Simulation summary

RPA@r2SCAN predicts that ordered TaMo0.5W0.5N2 (space group Amm2) has an energy of mixing from Mo3WN4 and Ta3WN4 in the P-6m2 structure of -0.758 meV/atom.